crystal & space group & system & theory & result \\
\hline
LuYO$_3$ & R3c, No. 161 & +0.75% uniaxial deformation along [11$\bar{2}$0] & PET-MAD-S 1.6+D3(BJ) (machine-learned potential) & strain energy per atom 0.468 meV atom⁻¹; uniaxial stress (tension positive) 1.448 GPa \\
Ag2ZnSnS4 & I-42m & +1.5% biaxial strain in the (110) plane & PBEsol & strain energy per atom 3.092 meV atom⁻¹; average in-plane stress (tensile positive) 1.548 GPa \\